LAK + Boltzmann transport run on bcc Mo(310) with a flat, clean surface, primitive surface cell (remark: the same calculation in r2SCAN missed its lab check) finished: non-specularity 1 − p of electron scattering (0 if specular) = 0.558, thickness-normalized surface resistivity contribution, Δρ·t per surface, thick film, current-direction average = 7.22 μΩ cm nm, surface-scattering contribution to the resistivity–thickness product per surface, thick-film limit, current along [001] = 8.10 μΩ cm nm, surface-scattering contribution to the resistivity–thickness product per surface, thick-film limit, current along [1-30] = 6.35 μΩ cm nm, degree of diffuse electron scattering 1 - p without relaxation (0 when purely specular) = 0.575, thickness-normalized surface resistivity contribution, Δρ·t per surface, thick film, hypothetical perfectly diffuse surface = 12.94 μΩ cm nm